We ran DFT-HSE06 on Fe₂VAl (R3m) and found that its theoretical E_gap is 0.71 eV.
When WAsS (R3̄m) is calculated with vdW-DF-cx, the theoretical E_gap is 0.18 eV.
When AgPtO3 (Cmcm) is calculated with r2SCANh, the theoretical E_gap is 0.00 eV.
When Tl2AlF5 (P4/mmm) is calculated with DD-RSH-CAM with spin-orbit coupling, the theoretical E_gap is 6.58 eV.
When TiMoN₄H₂ (Pm) is calculated with r2SCAN+rVV10, the theoretical E_gap is 1.28 eV.
When MgMoN₂ (P6̄m2) is calculated with r2SCANh, the theoretical E_gap is 0.80 eV.
When Ba7Ca16BeBr48 (Cm) is calculated with r2SCAN0, the theoretical E_gap is 6.45 eV.
We ran DFT-HSE06 on Ga16V2O29 (P321) and found that its theoretical E_gap is 4.77 eV.
We ran DFT-HSE06 on Hf4Zr3SbO16 (P1) and found that its theoretical E_gap is 3.48 eV.
We ran DFT-HSE06 on Cs₃ErAs₂ (Ia3̄) (remark: 4f levels left out) and found that its theoretical E_gap is 1.86 eV.
When PtTi8Ge16O47 (P1) is calculated with DFT-HSE06, the theoretical E_gap is 3.40 eV.
We ran DFT-HSE06 on half-Heusler TiPdGe and found that its theoretical E_gap is 0.97 eV.